Within r2SCAN+rVV10, Fe-substituted wurtzite GaN (4.17% cation-site substitution) (stress-free, one quasi-random Ga46Fe2N48 cell) (remark: not checked against measurements) is found to have an a-axis lattice constant of 3.179 Å and a c of 5.176 Å.

the surface reaction HCOOH_ads → COOH_ads + H_ads on Mo(110) with 3.6 × 10¹⁴ cm⁻² of preadsorbed PF3 (1.12 nm² cell) was studied in optB88-vdW//rev-vdW-DF2 (remark: not checked against measurements), where its energy change of the surface reaction, each species adsorbed on its own equals -0.38 eV.

Within rev-vdW-DF2, solid Mn(C7H11)(CO)3 (C7H11 has SMILES C=C(C)[CH-]C(=C)C) (molecular crystal, space group P21/m, 2 formula units per primitive cell) (remark: this method missed its lab check on differences between like compounds; probably too high, as the crystal has no thermal expansion or disorder) is found to have an entropy change from crystal to vapour at 298 K and a pressure of 1 bar of 204 J/(mol K).

An In atom (bonded to 6 O; 3.39 Å from the defect) at an O vacancy (charge +2; the missing O was bonded to 3 In; nearest metals In at 2.3 Å, In at 2.6 Å, Ga at 2.9 Å, In at 3.3 Å and Ga at 3.4 Å) in amorphous ternary oxide containing indium and gallium in a mole ratio of 2 to 1 was studied in r²SCAN (remark: not checked against measurements; a learned potential made the glass; without the cell's charged background, about 0.2 eV higher per unit of positive charge; with the core hole its sign may differ), where its initial-state chemical shift of the In 1s binding energy from its mean in the defect-free film equals 0.50 eV and its initial-state In 1s core-level binding energy shift relative to the same atom in the defect-free structure equals 0.44 eV.